DFT results

revTPSS run on CdIn2Se4 (space group I-42m), (101) face, 10.6 Å film (remark: doubtful: it includes the strain energy of another functional's geometry) finished: surface energy σ = 0.4 J m-2